First-principles data

| crystal | case | theory | remark | lower bound on log10 of the ratio of the uptake rate on H-terminated SiGe to that on HfO2 at 150 °C | lower bound on log10 of the ratio of the uptake rate on H-terminated SiGe to that on HfO2 at 250 °C | upper bound of the log10 uptake rate on hydrogen-terminated SiGe relative to HfO2 at 150 °C | upper bound of the log10 uptake rate on hydrogen-terminated SiGe relative to HfO2 at 250 °C |
|---|---|---|---|---|---|---|---|
| Si0.5Ge0.5(100)-(2×1), with one H on each dimer atom versus amorphous HfO2 with 6.7 OH per nm² | initial uptake of tetrakis(dimethylamido)hafnium after the inhibitor butanethiol (100 Pa; a layer with a one-molecule gap in each cell wherever it stays), at 10 Pa precursor | transition-state theory on rev-vdW-DF2//r2SCAN+rVV10 (no better than guessing on published processes) | this method missed its lab check on sticking probabilities; first steps on ideal surfaces, not a film's selectivity; one patch of a glass that a learned potential made; the limits are for a further step that takes 1 s or no time; this approach missed its lab check on selectivity; uptake on H-terminated SiGe may be too low; uptake on HfO2 is rough | -3.0 | -3.7 | -2 | -1 |